Within MS1, V2TaN3 (space group P4/mmm) is found to have a formation energy from the elements of -0.53 eV/atom.

MgZnCd3Te5 (space group P1) was studied in PET-OMat-S (machine-learned potential), where its formation energy from the elements equals -0.55 eV/atom.

NbTa5C6 (space group P-3m1) was studied in HSE06 hybrid DFT (remark: doubtful: it includes the strain energy of another functional's geometry), where its formation energy from the elements equals -0.74 eV/atom.

rubidium tetrachlorozincate (space group I4/mmm) was studied in GGA-PBEsol, where its formation energy from the elements equals -1.67 eV/atom.